DFT results

Q: What does r²SCAN give for tetragonal Al2 Ga1 Nb1 (I-4m2, tetragonal)?
A: The first-neighbor distance r(Ga–Al) is 2.69 angstrom and the first-neighbor distance r(Nb–Al) is 2.69 angstrom.

Q: What does r²SCAN give for Ni3Ga2S2 (R-3m)?
A: The first-neighbor distance r(Ni–S) is 2.14 angstrom and the first-neighbor distance r(Ni–Ga) is 2.59 angstrom.

Task: estimate the r2SCAN+U+rVV10 result for LiBaVCl6 (P312).
Answer: first-neighbor distance r(V–Cl) 2.40 angstrom, first-neighbor distance r(Li–Cl) 2.54 angstrom and first-neighbor distance r(Ba–Cl) 3.05 angstrom

Q: What does r2SCAN+rVV10 give for monoclinic Cl6 K1 Pa1 (C2/m, monoclinic)?
A: The first-neighbor distance r(Pa–Cl) is 2.54 angstrom and the first-neighbor distance r(K–Cl) is 3.13 angstrom.